Calculated properties

Within r2SCAN+rVV10, the rubidium actinium sulfide RbAcS2 (#166) is found to have a formation energy of -2.18 eV per atom.
the indium titanium oxide In2Ti2O7 (#227) was studied in DFT-PBEsol, where its volume equals 11.1 Å³ per atom.
Within r2SCAN+rVV10, the Ba-Sr-Sn compound BaSrSn (#62) is found to have a formation energy of -0.81 eV per atom.
Within DFT-r2SCAN, the W-Ir compound WIr (#123) is found to have a formation energy of -0.29 eV per atom.
Within DFT-PBEsol, Ra2TeO5 (#62) is found to have a net magnetic moment of 0.00 μB per atom.
Within DFT-HSE06, ZnSn2O5 (Cmcm) is found to have a net magnetic moment of 0.00 μB per atom.
A (10-14) slab of barium tin telluride Ba3Sn2Te6 (#167) was studied in DFT-r2SCAN, where its surface energy equals 0.29 J/m².
Within DFT-r2SCAN, the Sc-Ag-Pb compound Sc6AgPb (#187) is found to have a density of 5.34 g/cm³, an energy above competing phases of 55 meV/atom, a cohesive energy of 3.95 eV/atom and a states at Fermi level of 0.72 per eV per atom.